DFT results

Compound; Space group; System; Functional; Remark; Result
(110)-oriented tetragonal Ir3InAl2 surface; P4/mmm, #123; 6.3-Å-thick slab; r2SCAN+rVV10; -; density of states within about 0.2 eV of the Fermi level 0.645 states/eV per atom
(010)-oriented monoclinic Sc3GeTe2 surface; C2/c, #15; 18.1-Å-thick slab; HSE06 hybrid DFT; -; density of states within about 0.2 eV of the Fermi level 0.359 states/eV per atom
(100)-oriented tetragonal BaAgGaGe2 surface; I-4m2, #119; 6.9-Å-thick slab; DFT (PBEsol); -; density of states within about 0.2 eV of the Fermi level 0.426 states/eV per atom
(001)-oriented monoclinic Y3Cu2Zn4 surface; C2/m, #12; 15.1-Å-thick slab; r2SCAN meta-GGA; -; density of states within about 0.2 eV of the Fermi level 0.793 states/eV per atom
Ta3Nb2W5; P2/m; -; vdW-DF-C09; doubtful; density of states within about 0.2 eV of the Fermi level 0.651 states/eV per atom
Ir2CoPt; P4mm; (110) surface, 3.8 Å film; r2SCAN meta-GGA; -; "density of states within about 0.2 eV of the Fermi level 1.263 states/eV per atom; spin polarisation near the Fermi level 5.90 %; largest spin moment on one atom 2.092 μB"
monoclinic Ir2Co; C2/m, #12; -; PBEsol+SOC; -; "density of states within about 0.2 eV of the Fermi level 1.193 states/eV per atom; largest spin moment on one atom 1.499 μB; largest orbital moment on one atom, in size 0.058 μB"
RuCo3Cu; R3m; (11-20) surface, 7.6 Å film; BEEF-vdW; -; "density of states within about 0.2 eV of the Fermi level 1.085 states/eV per atom; spin polarisation near the Fermi level -36.81 %; largest spin moment on one atom 1.827 μB"
(010)-oriented orthorhombic Mo3CoNi2Si3 surface; Imm2, #44; 6.1-Å-thick slab; MS-B86bl; -; density of states within about 0.2 eV of the Fermi level 0.660 states/eV per atom
(110)-oriented tetragonal Sc2RhZn surface; P4/mmm, #123; 4.6-Å-thick slab; r2SCAN meta-GGA; -; density of states within about 0.2 eV of the Fermi level 0.746 states/eV per atom
(100)-oriented orthorhombic SrMgPtGa2 surface; Imm2, #44; 8.7-Å-thick slab; DFT-LDA; -; density of states within about 0.2 eV of the Fermi level 0.664 states/eV per atom
(10-10)-oriented hexagonal Y2MnGa3 surface; P63/mmc, #194; 4.8-Å-thick slab; r2SCAN meta-GGA; doubtful; density of states within about 0.2 eV of the Fermi level 0.428 states/eV per atom
(110)-oriented orthorhombic CaY2Au2CuIn3 surface; Amm2, #38; 5.4-Å-thick slab; DFT-LDA; doubtful; density of states within about 0.2 eV of the Fermi level 0.770 states/eV per atom
(001)-oriented orthorhombic Ti2Ta2Zn surface; Fmmm, #69; 11.0-Å-thick slab; HSE06 hybrid DFT; -; density of states within about 0.2 eV of the Fermi level 0.780 states/eV per atom
(11-20)-oriented hexagonal scandium polonide surface; P63/mmc, #194; 6.0-Å-thick slab; r2SCAN+D3(BJ); -; density of states within about 0.2 eV of the Fermi level 0.799 states/eV per atom
(10-10)-oriented hexagonal Y2Ir3Ga surface; P63/mmc, #194; 4.7-Å-thick slab; r2SCAN meta-GGA; -; density of states within about 0.2 eV of the Fermi level 0.831 states/eV per atom
(100)-oriented tetragonal TaCoNi surface; I4mm, #107; 7.8-Å-thick slab; DFT-LDA; -; "density of states within about 0.2 eV of the Fermi level 0.824 states/eV per atom; spin polarisation near the Fermi level -22.52 %; largest spin moment on one atom 0.694 μB"
(100)-oriented tetragonal ZrTi3N4 surface; I4/mmm, #139; 4.3-Å-thick slab; DFT-LDA; doubtful; density of states within about 0.2 eV of the Fermi level 0.495 states/eV per atom
(100)-oriented orthorhombic HfNb2IrO8 surface; Cmmm, #65; 10.2-Å-thick slab; HSE06 hybrid DFT; -; density of states within about 0.2 eV of the Fermi level 0.308 states/eV per atom
(100)-oriented tetragonal CaPt2AlSi surface; P4/nmm, #129; 12.4-Å-thick slab; N12; -; density of states within about 0.2 eV of the Fermi level 0.504 states/eV per atom
monoclinic Hf2CoSi2; C2/m, #12; -; EV93; -; density of states within about 0.2 eV of the Fermi level 0.634 states/eV per atom
cubic Ca2Rh; Fm-3m, #225; -; MS0; -; "density of states within about 0.2 eV of the Fermi level 0.776 states/eV per atom; mean Fermi velocity 4.040 10⁵ m/s"
(100)-oriented tetragonal VW8 surface; I4/mmm, #139; 9.4-Å-thick slab; DFT (PBEsol); -; density of states within about 0.2 eV of the Fermi level 0.861 states/eV per atom
LiNi2Si; -; (110) film, ~10 Å thick, outermost Li replaced by Cu; HSE06 hybrid DFT; -; density of states within about 0.2 eV of the Fermi level 0.389 states/eV per atom
(100)-oriented tetragonal SrNiSi3 surface; I4mm, #107; 12.4-Å-thick slab; MGGAC; doubtful; density of states within about 0.2 eV of the Fermi level 0.319 states/eV per atom
tetragonal Ca2BiAs; P4/mmm, #123; -; DFT (PBEsol); doubtful; "density of states within about 0.2 eV of the Fermi level 0.375 states/eV per atom; mean Fermi velocity 9.043 10⁵ m/s"
tetragonal IrNi3; P4/mmm, #123; -; r2SCAN+rVV10; -; "density of states within about 0.2 eV of the Fermi level 1.233 states/eV per atom; mean Fermi velocity 2.943 10⁵ m/s; spin polarisation near the Fermi level -45.95 %; largest spin moment on one atom 0.821 μB"
LaPtRhGe2; -; (100) film, ~8 Å thick, indexed on the ordered crystal's axes; optB88-vdW; -; density of states within about 0.2 eV of the Fermi level 0.639 states/eV per atom
(010)-oriented triclinic LaPd8In2 surface; P-1, #2; 12.3-Å-thick slab; AM05; -; density of states within about 0.2 eV of the Fermi level 0.422 states/eV per atom
tetragonal U2Ir2Sn; P4/mbm, #127; -; PBEsol+SOC; doubtful; "density of states within about 0.2 eV of the Fermi level 1.925 states/eV per atom; largest spin moment on one atom 0.636 μB; largest orbital moment on one atom, in size 1.060 μB"
Ba2PtAl; R3m; (11-20) surface, 4.4 Å film; WC; doubtful; density of states within about 0.2 eV of the Fermi level 0.502 states/eV per atom
hexagonal ScAuIn; P-62m, #189; -; HSE06 hybrid DFT; -; density of states within about 0.2 eV of the Fermi level 0.191 states/eV per atom